First-principles data

formula & space group & system & method & result \\
\hline
CaBaAs$_2$ & No. 187 & - & HSE06 & lattice constant a 4.779 Å; lattice constant c 6.372 Å; density 4.312 g/cm³; mean distance to the nearest neighbour 2.862 Å; mean distance from Ba to its 6 nearest neighbours 3.363 Å \\
CdCu$_2$I$_4$ & No. 111 & - & PET-OMat-S (machine-learned potential) & shear modulus (Hill average) 9.47 GPa; Young's modulus (Hill average) 24.65 GPa; elastic constant C11 28.46 GPa; elastic constant C12 17.39 GPa; elastic constant C13 16.87 GPa; elastic constant C33 27.57 GPa \\
Al$_2$InPAs$_2$ & No. 119 & uniaxial [110] strain of -1% & TM & energy relative to the unstrained cell 0.487 meV/atom; uniaxial stress, positive in tension -0.636 GPa \\
In$_2$SiSTe$_2$ & No. 156 & - & AM05 & volume 25.2 Å³/atom \\